Simulation summary

Formula, Symmetry, Case, Method, Remark, Result, expt.
LaIrSi3, I4mm, "neutral Si vacancy (5-fold site), 25-atom cell, from the pure elements", r2SCAN, -, formation energy E_f 1.83 eV, -
ordered Ge₀.₇₅Sn₀.₂₅, P4̄m2, -, LDA, -, average DOS within approximately ±0.4 eV of the Fermi level 0.073 states/eV per atom, -
GeSb₂Se₄, R3m, "atomically thin sheet, layer number N = 1", HSE06, doubtful, ionisation energy 5.81 eV, -
α-PbO2-type SnO2, Pbcn, -, PBEsol+D3(BJ), doubtful: it includes the strain energy of another functional's geometry, formation enthalpy -1.82 eV per atom, "SnO2 (rutile, P42/mnm): formation enthalpy = -2.006 eV/atom"